{"compound": "AuInS2", "space_group": "R-3m", "method": "AK13", "average high-frequency dielectric constant": 5.949, "n_∞ (orientational average)": 2.439}
{"compound": "InSbO3", "space_group": "Pna2_1", "method": "r2SCAN", "average high-frequency dielectric constant": 4.008, "n_∞ (orientational average)": 2.002}
{"compound": "MgSeO4", "space_group": "I-4", "system": "-1.5% (001) biaxial strain", "method": "r2SCAN+D4", "average high-frequency dielectric constant": 2.124, "n_∞ (orientational average)": 1.458, "optical birefringence (extraordinary minus ordinary)": 0.008}
{"compound": "Bi3SbO2S4", "space_group": "Cm", "method": "r2SCAN+D3(BJ)-ATM", "average high-frequency dielectric constant": 9.927, "n_∞ (orientational average)": 3.151}
{"compound": "Ti2Si5C7", "space_group": "R3m", "method": "PBEsol", "remark": "doubtful", "average high-frequency dielectric constant": 10.70, "n_∞ (orientational average)": 3.271}
{"compound": "Fr3HCl2", "space_group": "P-3m1", "method": "PBEsol", "average high-frequency dielectric constant": 2.863, "n_∞ (orientational average)": 1.692, "optical birefringence (extraordinary minus ordinary)": 0.000}
{"compound": "BaPb3S4", "space_group": "Cmmm", "system": "-1.6% uniaxial strain along [010]", "method": "PBEsol", "remark": "doubtful", "average high-frequency dielectric constant": 12.24, "n_∞ (orientational average)": 3.498}
{"compound": "BaO3", "space_group": "Aea2", "system": "at 2.5 GPa", "method": "HLE16", "average high-frequency dielectric constant": 2.649, "n_∞ (orientational average)": 1.628}
{"compound": "OsSi4Sb4", "space_group": "P1", "method": "PBEsol", "remark": "doubtful", "average high-frequency dielectric constant": 21.03, "n_∞ (orientational average)": 4.586}
{"compound": "monoclinic AlNbO4", "system": "-2% (001) biaxial strain", "method": "r2SCAN+D3(BJ)-ATM", "average high-frequency dielectric constant": 3.884, "n_∞ (orientational average)": 1.971}
{"compound": "AgCd2InS4", "space_group": "I-42m", "system": "-3% biaxial strain in the (001) plane", "method": "HLE16", "average high-frequency dielectric constant": 4.569, "n_∞ (orientational average)": 2.138}
{"compound": "Li3YSc2S3Te3", "space_group": "P31m", "method": "HLE16", "average high-frequency dielectric constant": 6.254, "n_∞ (orientational average)": 2.501}
{"compound": "BeCdGeO4", "space_group": "I-4", "method": "r2SCAN+D3(BJ)", "average high-frequency dielectric constant": 3.353, "n_∞ (orientational average)": 1.831, "optical birefringence (extraordinary minus ordinary)": -0.043}
{"compound": "AlGaV2O8", "space_group": "C2/m", "method": "PBEsol", "average high-frequency dielectric constant": 4.298, "n_∞ (orientational average)": 2.073}
{"compound": "Mg2ZnC3N6", "space_group": "C2/m", "method": "PBEsol", "average high-frequency dielectric constant": 3.899, "n_∞ (orientational average)": 1.975}
{"compound": "Li3Ti3Ir3SnSi2", "space_group": "Imm2", "method": "PBEsol", "remark": "doubtful", "average high-frequency dielectric constant": 18.93, "n_∞ (orientational average)": 4.351}
{"compound": "CsLuTeSe", "space_group": "R3m", "method": "LDA", "average high-frequency dielectric constant": 6.626, "n_∞ (orientational average)": 2.574, "optical birefringence (extraordinary minus ordinary)": -0.287}
{"compound": "CaMgH2N2", "space_group": "Pnnm", "method": "SOGGA", "average high-frequency dielectric constant": 5.127, "n_∞ (orientational average)": 2.264}
{"compound": "CaMg3C8", "space_group": "Immm", "method": "PBEsol", "average high-frequency dielectric constant": 4.153, "n_∞ (orientational average)": 2.038}
{"compound": "CaTiIrIn", "space_group": "F-43m", "method": "PBEsol", "remark": "doubtful", "average high-frequency dielectric constant": 26.90, "n_∞ (orientational average)": 5.186}
{"compound": "Ba4Se3SI4", "space_group": "C2", "method": "PBEsol", "remark": "doubtful", "average high-frequency dielectric constant": 4.844, "n_∞ (orientational average)": 2.201}
{"compound": "InGa2AlP4", "space_group": "I-4", "method": "r2SCAN", "average high-frequency dielectric constant": 8.898, "n_∞ (orientational average)": 2.983}
{"compound": "Sn2OFI", "space_group": "Cmme", "method": "PBEsol", "average high-frequency dielectric constant": 7.455, "n_∞ (orientational average)": 2.731}
{"compound": "Mg3Zn4O7", "space_group": "R3m", "method": "r2SCAN+D3(BJ)", "average high-frequency dielectric constant": 3.614, "n_∞ (orientational average)": 1.901}